First-principles data

At the Boltzmann equation in r²SCAN level, orthorhombic CaGeO3 perovskite shows a r2SCAN BTE coherent share of κ_lat at room temperature of 9.27 %, a r2SCAN anisotropy ratio (max/min) of the lattice thermal conductivity κ_L at room temperature of 1.11, a κ_lat along the lowest-conductivity axis (T = 300 K, r²SCAN) of 8.38 W m⁻¹ K⁻¹, a mode-averaged phonon linewidth normalized by frequency at room temperature with the r2SCAN meta-GGA of 2.1 % and a BTE-calculated mean phonon thermal conductivity κ_ph at room temperature using the r²SCAN functional of 8.84 W m⁻¹ K⁻¹.
At the Boltzmann equation in r²SCAN+rVV10 level, hexagonal AlSe in P63/mmc shows a r2SCAN BTE coherent share of κ_lat at room temperature of 0.00 %, a κ_lat anisotropy (most conductive over least conductive direction) at room temperature in r2SCAN with a dispersion correction of 17.7, a κ_lat along the lowest-conductivity axis (T = 300 K, BTE, r²SCAN) of 1.99 W m⁻¹ K⁻¹, a mean fractional phonon linewidth ⟨Γ/ω⟩ at room temperature from vdW-corrected r²SCAN of 0.6 % and a BTE-calculated mean phonon thermal conductivity κ_ph at room temperature using the r²SCAN functional of 24.10 W m⁻¹ K⁻¹.
According to Boltzmann equation in r²SCAN, monoclinic ZrCu2Se2S in C2/m has a r2SCAN BTE coherent share of κ_lat at room temperature of 9.58 %, a r2SCAN Boltzmann-transport lattice thermal conductivity anisotropy (highest/lowest direction) at room temperature of 2.09, a κ_lat along the lowest-conductivity axis (T = 300 K, BTE, r²SCAN) of 0.99 W m⁻¹ K⁻¹, a mean phonon Γ/ω at room temperature (r2SCAN BTE) of 5.19 % and a κ_l,avg at room temperature (r²SCAN) of 1.61 W m⁻¹ K⁻¹.
At the Boltzmann equation in r²SCAN level, rhombohedral In2MgN2 in R-3m shows a r2SCAN BTE coherent share of κ_lat at room temperature of 2.00 %, a r2SCAN Boltzmann-transport lattice thermal conductivity anisotropy (highest/lowest direction) at room temperature of 1.07, a κ_lat along the lowest-conductivity axis (T = 300 K, r²SCAN) of 9.24 W m⁻¹ K⁻¹, a mean phonon Γ/ω at room temperature (r2SCAN BTE) of 2.80 % and a BTE-calculated mean phonon thermal conductivity κ_ph at room temperature using the r²SCAN functional of 9.66 W m⁻¹ K⁻¹.
According to Boltzmann equation in r²SCAN, ZnSb2O6 in P42/mnm has a r2SCAN BTE coherent share of κ_lat at room temperature of 1.89 %, a r2SCAN anisotropy ratio (max/min) of the lattice thermal conductivity κ_L at room temperature of 1.06, a κ_lat along the lowest-conductivity axis (T = 300 K, r²SCAN) of 18.87 W m⁻¹ K⁻¹, a mode-averaged phonon linewidth normalized by frequency at room temperature with the r2SCAN meta-GGA of 1.1 % and a BTE-calculated mean phonon thermal conductivity κ_ph at room temperature using the r²SCAN functional of 19.24 W m⁻¹ K⁻¹.
According to Boltzmann equation in r²SCAN, tetragonal AlAgMg2Po4 in I-42m has a r2SCAN BTE coherent share of κ_lat at room temperature of 4.00 %, a r2SCAN Boltzmann-transport lattice thermal conductivity anisotropy (highest/lowest direction) at room temperature of 1.08, a κ_lat along the lowest-conductivity axis (T = 300 K, BTE, r²SCAN) of 1.37 W m⁻¹ K⁻¹, a mean phonon Γ/ω at room temperature (r2SCAN BTE) of 2.50 % and a κ_l,avg at room temperature (r²SCAN) of 1.45 W m⁻¹ K⁻¹.
In the lab, SnCdP2 (I-42d) shows a thermal conductivity of 14 W/(m K) (chalcopyrite, 300 K). According to Boltzmann equation in r²SCAN, chalcopyrite SnCdP2 has a r2SCAN BTE coherent share of κ_lat at room temperature of 1.00 %, a r2SCAN Boltzmann-transport lattice thermal conductivity anisotropy (highest/lowest direction) at room temperature of 1.03, a κ_lat along the lowest-conductivity axis (T = 300 K, BTE, r²SCAN) of 16.92 W m⁻¹ K⁻¹, a mean phonon Γ/ω at room temperature (r2SCAN BTE) of 0.50 % and a κ_l,avg at room temperature (r²SCAN) of 17.1 W m⁻¹ K⁻¹.
According to Boltzmann equation in r²SCAN, cubic Ru2Lu2O7 in Fd-3m has a r2SCAN BTE coherent share of κ_lat at room temperature of 15.00 % and a mode-averaged phonon linewidth normalized by frequency at room temperature with the r2SCAN meta-GGA of 3.9 %.
At the Boltzmann equation in r²SCAN+rVV10 level, wurtzite MgSe in P63mc shows a r2SCAN BTE coherent share of κ_lat at room temperature of 0.17 %, a r2SCAN Boltzmann-transport lattice thermal conductivity anisotropy (highest/lowest direction) at room temperature of 1.18, a κ_lat along the lowest-conductivity axis (T = 300 K, BTE, r²SCAN) of 21.93 W m⁻¹ K⁻¹, a mean phonon Γ/ω at room temperature (r2SCAN BTE) of 0.70 % and a BTE-calculated mean phonon thermal conductivity κ_ph at room temperature using the r²SCAN functional of 23.25 W m⁻¹ K⁻¹.
According to Boltzmann equation in r²SCAN, rhombohedral Cd4Te3S in R3m has a r2SCAN BTE coherent share of κ_lat at room temperature of 4.00 %, a r2SCAN Boltzmann-transport lattice thermal conductivity anisotropy (highest/lowest direction) at room temperature of 1.03, a κ_lat along the lowest-conductivity axis (T = 300 K, BTE, r²SCAN) of 3.29 W m⁻¹ K⁻¹, a mean phonon Γ/ω at room temperature (r2SCAN BTE) of 3.10 % and a κ_l,avg at room temperature (r²SCAN) of 3.36 W m⁻¹ K⁻¹.
At the Boltzmann equation in r²SCAN level, trigonal RbSbTeO6 in P312 shows a r2SCAN BTE coherent share of κ_lat at room temperature of 1.82 %, a r2SCAN Boltzmann-transport lattice thermal conductivity anisotropy (highest/lowest direction) at room temperature of 7.39, a κ_lat along the lowest-conductivity axis (T = 300 K, BTE, r²SCAN) of 1.17 W m⁻¹ K⁻¹, a mean phonon Γ/ω at room temperature (r2SCAN BTE) of 1.05 % and a κ_l,avg at room temperature (r²SCAN) of 6.17 W m⁻¹ K⁻¹.
At the Boltzmann equation in r²SCAN level, monoclinic Ho3LiGe2O8F2 in C2/c shows a r2SCAN BTE coherent share of κ_lat at room temperature of 16.77 %, a r2SCAN Boltzmann-transport lattice thermal conductivity anisotropy (highest/lowest direction) at room temperature of 1.11, a κ_lat along the lowest-conductivity axis (T = 300 K, BTE, r²SCAN) of 2.59 W m⁻¹ K⁻¹, a mean phonon Γ/ω at room temperature (r2SCAN BTE) of 2.83 % and a κ_l,avg at room temperature (r²SCAN) of 2.72 W m⁻¹ K⁻¹.
At the Boltzmann equation in r²SCAN level, trigonal Bi2BaO6 in P-31m shows a r2SCAN BTE coherent share of κ_lat at room temperature of 3.28 %, a r2SCAN Boltzmann-transport lattice thermal conductivity anisotropy (highest/lowest direction) at room temperature of 1.90, a κ_lat along the lowest-conductivity axis (T = 300 K, r²SCAN) of 2.60 W m⁻¹ K⁻¹, a mean phonon Γ/ω at room temperature (r2SCAN BTE) of 1.47 % and a BTE-calculated mean phonon thermal conductivity κ_ph at room temperature using the r²SCAN functional of 4.17 W m⁻¹ K⁻¹.
According to Boltzmann equation in r²SCAN+rVV10, cubic MgSm2S4 in Fd-3m has a r2SCAN BTE coherent share of κ_lat at room temperature of 3.44 %, a r2SCAN Boltzmann-transport lattice thermal conductivity anisotropy (highest/lowest direction) at room temperature of 1.00, a κ_lat along the lowest-conductivity axis (T = 300 K, BTE, r²SCAN) of 5.79 W m⁻¹ K⁻¹, a mean phonon Γ/ω at room temperature (r2SCAN BTE) of 1.35 % and a mean phonon thermal conductivity κ_ph at room temperature calculated using r2SCAN with van der Waals corrections of 5.79 W m⁻¹ K⁻¹.
At the Boltzmann equation in r²SCAN level, orthorhombic SnCaBa in Pnma shows a r2SCAN BTE coherent share of κ_lat at room temperature of 4.59 %, a r2SCAN Boltzmann-transport lattice thermal conductivity anisotropy (highest/lowest direction) at room temperature of 1.19, a κ_lat along the lowest-conductivity axis (T = 300 K, BTE, r²SCAN) of 1.50 W m⁻¹ K⁻¹, a mean phonon Γ/ω at room temperature (r2SCAN BTE) of 1.39 % and a BTE-calculated mean phonon thermal conductivity κ_ph at room temperature using the r²SCAN functional of 1.60 W m⁻¹ K⁻¹.
According to Boltzmann equation in r²SCAN+rVV10, rhombohedral AlGaSb2 in R3m has a r2SCAN BTE coherent share of κ_lat at room temperature of 0.00 %, a r2SCAN Boltzmann-transport lattice thermal conductivity anisotropy (highest/lowest direction) at room temperature of 1.08, a κ_lat along the lowest-conductivity axis (T = 300 K, BTE, r²SCAN) of 38.12 W m⁻¹ K⁻¹, a mean phonon Γ/ω at room temperature (r2SCAN BTE) of 0.40 % and a BTE-calculated mean phonon thermal conductivity κ_ph at room temperature using the r²SCAN functional of 40.16 W m⁻¹ K⁻¹.
At the Boltzmann equation in r²SCAN+D4 level, tetragonal TmOI in P4/nmm shows a r2SCAN BTE coherent share of κ_lat at room temperature of 2.00 %, a BTE-calculated mean phonon thermal conductivity κ_ph at room temperature using the r²SCAN functional of 5.47 W m⁻¹ K⁻¹, a mean fractional phonon linewidth ⟨Γ/ω⟩ at room temperature from vdW-corrected r²SCAN of 2.1 %, a κ_lat along the lowest-conductivity axis (T = 300 K, BTE, r²SCAN) of 0.53 W m⁻¹ K⁻¹ and a κ_lat anisotropy (most conductive over least conductive direction) at room temperature in r2SCAN with a dispersion correction of 14.84.
According to Boltzmann equation in r²SCAN, orthorhombic perovskite AlScO3 has a r2SCAN BTE coherent share of κ_lat at room temperature of 5.52 %, a r2SCAN anisotropy ratio (max/min) of the lattice thermal conductivity κ_L at room temperature of 1.16, a κ_lat along the lowest-conductivity axis (T = 300 K, r²SCAN) of 10.87 W m⁻¹ K⁻¹, a mode-averaged phonon linewidth normalized by frequency at room temperature with the r2SCAN meta-GGA of 1.2 % and a BTE-calculated mean phonon thermal conductivity κ_ph at room temperature using the r²SCAN functional of 11.74 W m⁻¹ K⁻¹.
When Mg2Si (Fm-3m) is measured, the thermal conductivity is 7.9 W/(m K) (antifluorite, lattice part). At the Boltzmann equation in r²SCAN level, cubic Mg2Si shows a r2SCAN BTE coherent share of κ_lat at room temperature of 1.04 %, a r2SCAN Boltzmann-transport lattice thermal conductivity anisotropy (highest/lowest direction) at room temperature of 1.00, a κ_lat along the lowest-conductivity axis (T = 300 K, BTE, r²SCAN) of 12.43 W m⁻¹ K⁻¹, a mean phonon Γ/ω at room temperature (r2SCAN BTE) of 1.39 %, a BTE-calculated mean phonon thermal conductivity κ_ph at room temperature using the r²SCAN functional of 12.43 W m⁻¹ K⁻¹ and a direction-averaged κ_L (r2SCAN, 300 K, 50 nm grains) of 7.2 W m⁻¹ K⁻¹.
At the Boltzmann equation in r²SCAN level, triclinic Ca2Li2Ge5O13 in P-1 shows a r2SCAN BTE coherent share of κ_lat at room temperature of 51.00 %, a r2SCAN Boltzmann-transport lattice thermal conductivity anisotropy (highest/lowest direction) at room temperature of 1.55, a κ_lat along the lowest-conductivity axis (T = 300 K, BTE, r²SCAN) of 1.10 W m⁻¹ K⁻¹, a mean phonon Γ/ω at room temperature (r2SCAN BTE) of 5.80 % and a κ_l,avg at room temperature (r²SCAN) of 1.4 W m⁻¹ K⁻¹.
According to Boltzmann equation in r²SCAN, monoclinic Ga2Cu2SeS3 in C2 has a r2SCAN BTE coherent share of κ_lat at room temperature of 1.42 %, a r2SCAN Boltzmann-transport lattice thermal conductivity anisotropy (highest/lowest direction) at room temperature of 1.16, a κ_lat along the lowest-conductivity axis (T = 300 K, BTE, r²SCAN) of 8.37 W m⁻¹ K⁻¹, a mean phonon Γ/ω at room temperature (r2SCAN BTE) of 2.54 % and a BTE-calculated mean phonon thermal conductivity κ_ph at room temperature using the r²SCAN functional of 9.08 W m⁻¹ K⁻¹.
At the Boltzmann equation in r²SCAN level, Hf2ZrN4 in Cmcm shows a r2SCAN BTE coherent share of κ_lat at room temperature of 3.86 %, a r2SCAN Boltzmann-transport lattice thermal conductivity anisotropy (highest/lowest direction) at room temperature of 2.39, a κ_lat along the lowest-conductivity axis (T = 300 K, BTE, r²SCAN) of 8.22 W m⁻¹ K⁻¹, a mode-averaged phonon linewidth normalized by frequency at room temperature with the r2SCAN meta-GGA of 1.7 % and a BTE-calculated mean phonon thermal conductivity κ_ph at room temperature using the r²SCAN functional of 12.49 W m⁻¹ K⁻¹.
In the lab, SiO2 (P3221) shows a thermal conductivity of 7.6 W/(m K) (low-quartz, 298 K, average over crystal directions). According to Boltzmann equation in r²SCAN+rVV10, low quartz (SiO2) has a r2SCAN BTE coherent share of κ_lat at room temperature of 4.05 %, a r2SCAN Boltzmann-transport lattice thermal conductivity anisotropy (highest/lowest direction) at room temperature of 2.08, a κ_lat along the lowest-conductivity axis (T = 300 K, BTE, r²SCAN) of 5.85 W m⁻¹ K⁻¹, a mean phonon Γ/ω at room temperature (r2SCAN BTE) of 1.52 %, a BTE-calculated mean phonon thermal conductivity κ_ph at room temperature using the r²SCAN functional of 7.96 W m⁻¹ K⁻¹ and a r²SCAN+rVV10 κ_l,avg at room temperature and grain size d = 20 nm of 4.46 W m⁻¹ K⁻¹.
According to Boltzmann equation in r²SCAN, triclinic NdBO3 in P-1 has a r2SCAN BTE coherent share of κ_lat at room temperature of 13.22 %, a r2SCAN Boltzmann-transport lattice thermal conductivity anisotropy (highest/lowest direction) at room temperature of 1.71, a κ_lat along the lowest-conductivity axis (T = 300 K, r²SCAN) of 1.93 W m⁻¹ K⁻¹, a mean phonon Γ/ω at room temperature (r2SCAN BTE) of 2.81 % and a BTE-calculated mean phonon thermal conductivity κ_ph at room temperature using the r²SCAN functional of 2.72 W m⁻¹ K⁻¹.
According to Boltzmann equation in r²SCAN, ilmenite-type CuVO3 in R-3 has a r2SCAN BTE coherent share of κ_lat at room temperature of 12.71 %, a r2SCAN Boltzmann-transport lattice thermal conductivity anisotropy (highest/lowest direction) at room temperature of 1.71, a κ_lat along the lowest-conductivity axis (T = 300 K, BTE, r²SCAN) of 2.76 W m⁻¹ K⁻¹, a mean phonon Γ/ω at room temperature (r2SCAN BTE) of 3.83 % and a κ_l,avg at room temperature (r²SCAN) of 4.07 W m⁻¹ K⁻¹.
At the Boltzmann equation in r²SCAN level, tetragonal BeCd4Te5 in I-4 shows a r2SCAN BTE coherent share of κ_lat at room temperature of 2.21 %, a r2SCAN Boltzmann-transport lattice thermal conductivity anisotropy (highest/lowest direction) at room temperature of 1.15, a κ_lat along the lowest-conductivity axis (T = 300 K, BTE, r²SCAN) of 3.54 W m⁻¹ K⁻¹, a mean phonon Γ/ω at room temperature (r2SCAN BTE) of 1.35 % and a κ_l,avg at room temperature (r²SCAN) of 3.9 W m⁻¹ K⁻¹.
At the Boltzmann equation in r²SCAN level, monoclinic WBiSbO6 in C2 shows a r2SCAN BTE coherent share of κ_lat at room temperature of 17.64 %, a r2SCAN Boltzmann-transport lattice thermal conductivity anisotropy (highest/lowest direction) at room temperature of 2.21, a κ_lat along the lowest-conductivity axis (T = 300 K, BTE, r²SCAN) of 1.66 W m⁻¹ K⁻¹, a mean phonon Γ/ω at room temperature (r2SCAN BTE) of 2.84 % and a κ_l,avg at room temperature (r²SCAN) of 2.78 W m⁻¹ K⁻¹.
Experiment gives InLiS2 (Pna21) a thermal conductivity of 0.076 W/(cm K). According to Boltzmann equation in r²SCAN, β-NaFeO2-type InLiS2 has a r2SCAN BTE coherent share of κ_lat at room temperature of 1.54 %, a r2SCAN Boltzmann-transport lattice thermal conductivity anisotropy (highest/lowest direction) at room temperature of 1.22, a κ_lat along the lowest-conductivity axis (T = 300 K, r²SCAN) of 5.95 W m⁻¹ K⁻¹, a mean phonon Γ/ω at room temperature (r2SCAN BTE) of 1.19 % and a BTE-calculated mean phonon thermal conductivity κ_ph at room temperature using the r²SCAN functional of 6.43 W m⁻¹ K⁻¹.
As measured, La2S3 (phase not stated) has a thermal conductivity of 2.3 W/(m K) (293 K). According to Boltzmann equation in r²SCAN, monoclinic La2S3 in P21/m has a r2SCAN BTE coherent share of κ_lat at room temperature of 9.91 %, a r2SCAN Boltzmann-transport lattice thermal conductivity anisotropy (highest/lowest direction) at room temperature of 1.81, a κ_lat along the lowest-conductivity axis (T = 300 K, r²SCAN) of 1.63 W m⁻¹ K⁻¹, a mean phonon Γ/ω at room temperature (r2SCAN BTE) of 2.22 % and a BTE-calculated mean phonon thermal conductivity κ_ph at room temperature using the r²SCAN functional of 2.25 W m⁻¹ K⁻¹.
As measured, CaSiO3 (P-1) has a thermal conductivity of 2.6 W/(m K) (wollastonite, ceramic). At the Boltzmann equation in r²SCAN level, breyite (CaSiO3) shows a r2SCAN BTE coherent share of κ_lat at room temperature of 16.52 %, a r2SCAN anisotropy ratio (max/min) of the lattice thermal conductivity κ_L at room temperature of 1.58, a κ_lat along the lowest-conductivity axis (T = 300 K, r²SCAN) of 2.34 W m⁻¹ K⁻¹, a mode-averaged phonon linewidth normalized by frequency at room temperature with the r2SCAN meta-GGA of 2.0 % and a BTE-calculated mean phonon thermal conductivity κ_ph at room temperature using the r²SCAN functional of 2.97 W m⁻¹ K⁻¹.
According to Boltzmann equation in r²SCAN+rVV10, CdGa4As4S in R3m has a r2SCAN BTE coherent share of κ_lat at room temperature of 1.00 %, a r2SCAN Boltzmann-transport lattice thermal conductivity anisotropy (highest/lowest direction) at room temperature of 2.10, a κ_lat along the lowest-conductivity axis (T = 300 K, BTE, r²SCAN) of 9.01 W m⁻¹ K⁻¹, a mean phonon Γ/ω at room temperature (r2SCAN BTE) of 0.70 % and a BTE-calculated mean phonon thermal conductivity κ_ph at room temperature using the r²SCAN functional of 15.62 W m⁻¹ K⁻¹.
At the Boltzmann equation in r²SCAN+rVV10 level, orthorhombic CuPS in Pnma shows a r2SCAN BTE coherent share of κ_lat at room temperature of 1.00 % and a mean phonon Γ/ω at room temperature (r2SCAN BTE) of 1.70 %.